{"compound": "the gas-phase ligand exchange GaHF2 + SiH4 → GaH2F + SiH3F", "method": "ωB97M-V//ωB97X-D3(BJ)", "remark": "not checked against measurements", "activation enthalpy at 298 K (from separated reactants, singlet path) [kJ/mol]": 20.1}
{"compound": "bare InP(110)", "system": "etch step *InF + HF(g) → *InF-F + H (on 1 P), where F is shared with In (HF splitting its H-F bond; once the site has reacted with 1 HF), 1.47 nm² cell", "method": "rev-vdW-DF2//r²SCAN+rVV10", "remark": "not checked against measurements", "adsorption energy before reaction (negative if bound) [eV]": -1.06, "reaction energy (from the separated reactants to the product) [eV]": -0.67}